We ran r2SCAN+rVV10 on MgReCN (space group #186) and found that its shear modulus is 193 GPa and its Young's modulus is 466 GPa.
When Ti8Ga5N4 (space group P-6m2) is calculated with GGA-PBEsol, the shear modulus is 101 GPa and the Young's modulus is 251 GPa.
We ran r²SCAN on Fe2Pt3Al (space group #11) and found that its shear modulus is 89 GPa and its Young's modulus is 235 GPa.
When Ti16V7SiO40 (space group P-1) is calculated with r2SCAN+U, the shear modulus is 86 GPa and the Young's modulus is 225 GPa.
When Rh2TiIn (space group #12) is calculated with GGA-PBEsol, the shear modulus is 74 GPa and the Young's modulus is 198 GPa.
When NaBaBi (space group #189) is calculated with r²SCAN, the shear modulus is 18 GPa and the Young's modulus is 44 GPa.
We ran GGA-PBEsol on TaV2Ge2C2 (space group P-3m1) and found that its shear modulus is 82 GPa and its Young's modulus is 216 GPa.
We ran r²SCAN on CaNiSi2 (space group #63) and found that its shear modulus is 59 GPa and its Young's modulus is 148 GPa.
When Li3MgTaO5 (space group #2) is calculated with GGA-PBEsol, the shear modulus is 73 GPa and the Young's modulus is 176 GPa.
We ran r²SCAN on Tc9Al8Ge10 (space group #107) and found that its shear modulus is 139 GPa and its Young's modulus is 335 GPa.
When ZnGaBr3 (space group P21/c) is calculated with r²SCAN, the shear modulus is 5 GPa and the Young's modulus is 13 GPa.
When KHg4Ga5S12 (space group #1) is calculated with r²SCAN, the shear modulus is 18 GPa and the Young's modulus is 46 GPa.
When Zr6Cu17Al7 (space group #225) is calculated with r²SCAN, the shear modulus is 61 GPa and the Young's modulus is 160 GPa.
When Zr3TlC2 (space group P63/mmc) is calculated with r²SCAN, the shear modulus is 97 GPa and the Young's modulus is 239 GPa.
When Ca15GeSi16N32 (space group #1) is calculated with r2SCAN+rVV10, the shear modulus is 82 GPa and the Young's modulus is 205 GPa.
We ran r2SCAN+rVV10 on CuTaW3Mo3S14 (space group R3) and found that its shear modulus is 41 GPa and its Young's modulus is 103 GPa.
We ran r²SCAN on NaCu3Zr2O6 (space group #12) and found that its shear modulus is 37 GPa and its Young's modulus is 99 GPa.
We ran r2SCAN+U+rVV10 on LiCrF6 (space group #148) and found that its shear modulus is 24 GPa and its Young's modulus is 55 GPa.
When Magnéli phase Ti6O11 is calculated with r2SCAN+U, the shear modulus is 90 GPa and the Young's modulus is 234 GPa.
We ran r2SCAN+rVV10 on LiAlSiTe2Se2 (space group #5) and found that its shear modulus is 15 GPa and its Young's modulus is 37 GPa.
We ran r2SCAN+rVV10 on Cs3Ca2F7 (space group #139) and found that its shear modulus is 20 GPa and its Young's modulus is 53 GPa.
When Ni8O9 (space group #162) is calculated with r2SCAN+U, the shear modulus is 82 GPa and the Young's modulus is 213 GPa.
When RhVO4 (rhodium vanadate) (space group #4) is calculated with r2SCAN+U, the shear modulus is 89 GPa and the Young's modulus is 234 GPa.
When NiFe4Te4 (space group #87) is calculated with r²SCAN, the shear modulus is 24 GPa and the Young's modulus is 64 GPa.